19H-SiC (space group P3m1) by DFT (PBEsol) => mean electron effective mass 0.41 electron masses [observed: SiC (alpha, wurtzite, P63mc): electron mass = 0.6 m_e (300 K)]
monoclinic PbSSeSn (space group Pm), -2% biaxial strain parallel to (001) by GLLB-SC => mean electron effective mass 0.26 electron masses
monoclinic NiPS3 (space group C2/m) by r²SCAN+rVV10 (remark: doubtful) => mean electron effective mass 1.76 electron masses
cubic perovskite AlLaO3, +1.6% biaxial strain parallel to (001) by DFT (PBEsol) => mean electron effective mass 0.51 electron masses
rhombohedral As2PbS2Te2 (space group R-3m) by LDA (VWN) => mean electron effective mass 0.09 electron masses
monoclinic GeN2OSi (space group Cc), uniaxially strained by +1% along [010] by DFT (PBEsol) => mean electron effective mass 0.42 electron masses
rhombohedral GeO6SnZn2 (space group R3) by DFT (PBE) => mean electron effective mass 0.20 electron masses
GeSiO4 (space group P2), -1% uniaxial strain along [001] by DFT (r2SCAN) => mean electron effective mass 0.51 electron masses
monoclinic AlAs3GaIn (space group Cm), uniaxially strained by +1% along [001] by PBEsol+D3 => mean electron effective mass 0.05 electron masses
Ga4TeSe2S (space group R3m), -2.4% biaxial strain in the (0001) plane by PBE+D3 => mean electron effective mass 0.33 electron masses
cubic Br6K2Te (space group Fm-3m), 2 GPa by DFT (PBE) => mean electron effective mass 0.32 electron masses
Ga3P2As (space group Imm2), +2.4% uniaxial strain along [001], other dimensions held by DFT (r2SCAN) => mean electron effective mass 0.09 electron masses
orthorhombic NaOSY (space group Pmm2) by WC => mean electron effective mass 0.50 electron masses
SnSeS (space group P1), +1% biaxial strain in the (001) plane, other dimensions held by PBE+D3(BJ) => mean electron effective mass 0.32 electron masses
monoclinic GeHfO7Sc2 (space group Cm) by DFT (r2SCAN) => mean electron effective mass 1.75 electron masses
Hf2La2O7 pyrochlore by DFT (LDA) (remark: doubtful) => mean electron effective mass 0.88 electron masses